DD-PBE0 run on a-In-Ga-Zn-O (In:Ga:Zn = 2:1:2) containing an O_i defect, averaged over sites (remark: a learned potential made the glass; not checked against measurements; it may sooner change its charge at some sites; a lower hop is often missed) finished: lowest single-hop barrier (charge -2, the spare oxide ion moves on) = 0.60 eV
DD-PBE0 run on (O2)_i in a-GaZnO (Ga:Zn = 1:5), mean over sites next to voids (remark: a learned potential made the glass; not checked against measurements; it may sooner change its charge at most sites; a lower hop is often missed; one hop doesn't show how mobile it is) finished: minimum Ea for one intersite jump of O2 (q = 0) = 1.75 eV
DD-PBE0 run on oxygen vacancy (V_O) in amorphous indium titanium oxide with In:Ti = 5:1, averaged over sites (remark: a learned potential made the glass; not checked against measurements; only 9 of 24 sites gave a value; in r2SCAN it would probably ionise first at most sites; a larger cell would probably lower r2SCAN's barrier at most sites) finished: lowest single-hop barrier, charge 0, vacancy moving = 1.47 eV